Computed values

At the HSE06, without spin-orbit coupling level, tetragonal Nd2MgZnAs2O2 [P-4m2] (remark: 4f levels left out) shows a calculated band gap Eg in the photovoltaic cell of 1.78 eV.
According to r2SCAN, monoclinic Ag2SiS3 [P2_1/c] has a density of 4.38 g/cm³, a decomposition energy (negative if stable) of 3 meV/atom and an E_coh of 3.68 eV atom⁻¹. Measurements on Ag2SiS3 (P21/c) find a density of 4.3988 g/cm³ (monoclinic, calculated from X-ray cell).